MS-B86bl predicts that a (110) thin film of La1 Ni3 Zn2 (about 12 Å thick (on the ordered crystal's own axes), with Pt for the outermost Ni) has a DOS within ~0.2 eV of E$_{F}$ of 0.620 states/eV per atom. r²SCAN gives Ga at the In position (Ga$_{In}$) in Br1 Cu1 I3 In1 [P1, no. 1] (1 in 5) an a of 6.199 Å, a lattice parameter b of 6.342 Å, a c-axis lattice parameter of 7.243 Å, a mean distance between the dopant and its 4 nearest neighbours of 2.530 Å and a relative change in volume per atom of -1.001 %. r2SCAN+D3(BJ)-ATM gives B at the C position (B$_{C}$) in C2 Ta2 Ti1 [C2/c, no. 15] (1 in 12) a substitution energy E$_{sub}$ of 0.86 eV. GGA-PBEsol gives Al1 In2 Sb3 [Cm, no. 8] an E$_{f}$ of 0.02 eV/atom. r2SCAN+D3(BJ) predicts that S at the As position (S$_{As}$) (site 1 of 5) in Al5 As5 In2 P2 [R3m, no. 160] (1 in 20) has a substitution energy E$_{sub}$ of 0.26 eV. GGA-PBEsol predicts that Sb substituting for Cd (site 1 of 2) in MgCdTe2 [Cm] (1 in 12) has a net spin magnetisation per cell of 1 μB and a largest local magnetic moment (spin contribution) of 0.366 μB. AM05 predicts that the (101) face of Ni2 Si3 Ti1 [I4/mmm, no. 139] (3.7 Å film) (remark: doubtful: it includes the strain energy of another functional's geometry) has a surface energy of 2.24 J/m². DFT-LDA predicts that the (11-20) surface of Pb4SnS4Te [R3m] (8.5 Å film) has an ionisation energy of 4.58 eV.